DFT results

solid Mo(C5H4tBu)2(Se2), molecular crystal, space group P21/c, 4 formula units per primitive cell; rev-vdW-DF2; average Mo–Se bond length: 2.623 Å; average Mo–C bond length: 2.325 Å; closest intermolecular Se···H contact: 2.70 Å; closest intermolecular C···H contact: 2.76 Å; shortest intermolecular d(H···H): 2.27 Å